Calculated properties

NbRh2Al3 (P4/mmm), (110) face, 10.4-Å-thick slab | DFT-PBEsol | density of states within about 0.2 eV of the Fermi level 0.597 states/eV per atom
CsAu2P (Cmcm), (010) surface, 14.4 Å film | DFT-HSE06 | electron affinity 1.78 eV
Ag2AlBO4 (I-4) | DFT-r2SCAN | lattice constant a 4.837 Å | lattice constant c 7.428 Å
NiAgZn4, slab cut parallel to the (100) plane, film thickness ca. 13 Å, Miller indices {001} referred to the underlying tetragonal lattice | DFT-PBEsol | work function 3.84 eV
TiVO4 (P21/m), (010) surface, 11.0 Å film | DFT-HSE06 | calculated band gap 1.98 eV
MgHf2C (P6_3/mmc), Ag_Mg defect, 1 out of 8 | DFT-r2SCAN | lattice constant a 3.271 Å | lattice constant c 15.56 Å | mean distance from the doped site to its 12 nearest neighbours 3.247 Å | change in volume per atom -1.079 %
Cs2KMoBr3Cl3 (Fmm2) | DFT-PBEsol | largest spin moment on one atom 1.902 μB
AuCu2GaTe4 (I-42m), Si_Ga defect, 1 out of 4 | DFT-r2SCAN | lattice constant a 6.042 Å | lattice constant c 11.91 Å | mean distance from the doped site to its 4 nearest neighbours 2.573 Å | change in volume per atom -0.398 %
Nb9Bi2S16 (C2/m), distant dopant pair | HSE06+D3(BJ) | density of states within about 0.4 eV of the Fermi level 0.383 states/eV per atom
In5Al3As8 (Pm), neutral As vacancy (site 8 of 8), 32-atom cell | HISS (remark: doubtful) | net spin moment of the cell 0.500 μB | largest spin moment on one atom 0.053 μB
Ta3InB2 (P6_3/mmc), Mo_Ta defect (3-fold site), 1 out of 18 | DFT-r2SCAN | density of states within about 0.4 eV of the Fermi level 0.289 states/eV per atom
Fe2MnGeN (I4/mcm) | vdW-DF2 (remark: not the ground state; doubtful: it includes the strain energy of another functional's geometry) | energy of formation 0.10 eV/atom
Ti2AlC MAX phase (P6_3/mmc), Sn_Al defect, x_Sn = 12.5% | mBEEF | density of states within about 0.4 eV of the Fermi level 0.365 states/eV per atom
BaMoO3 (P6_3/mmc), V_Ba⁰ defect (site 1 of 2), 40-site supercell | PBEsol+DMFT | largest lasting moment of a d shell in the paramagnet 0.535 μB | largest instantaneous moment of a d shell 1.682 μB
Zr2O (Pnnm), (010) face, 8.5-Å-thick slab | DFT-HSE06 | calculated band gap 0.00 eV
AuSb2S2 (P2_1/m), two-dimensional (2D) nanosheet, 2L | HISS (remark: doubtful: the k-mesh, or the interpolation on it, may be too coarse) | density of states within about 0.2 eV of the Fermi level 0.152 states/eV per atom
MgNb2Rh3 (P4/mmm), (110) face, 8.2-Å-thick slab | DFT-HSE06 | work function 4.41 eV
NbNO (C2/m) | mBJ | mean electron mass 1.17 m_e
HfZr2TiN4 (C2/m), neutral Ti vacancy, 32-atom cell | optPBE-vdW | density of states within about 0.4 eV of the Fermi level 0.319 states/eV per atom
AuCu5 (P-62m), (10-10) face, 7.8-Å-thick slab | r2SCAN+SOC (remark: doubtful: it includes the strain energy of another functional's geometry) | surface energy 1.63 J/m2
Co2NiGa (P4/mmm) | DFT-PBEsol | net moment 0.73 μB/atom
Heusler TiNi2Al, (110) face, 4.1-Å-thick slab | WC | work function 4.34 eV
WC-type NbN | PBEsol+DMFT | largest lasting moment of a d shell in the paramagnet 0.000 μB | largest instantaneous moment of a d shell 1.568 μB
TiCu2Al (Fm-3m), Hf substituting for Ti, 1 in 8 | WC (remark: doubtful: it includes the strain energy of another functional's geometry) | substitution energy -0.01 eV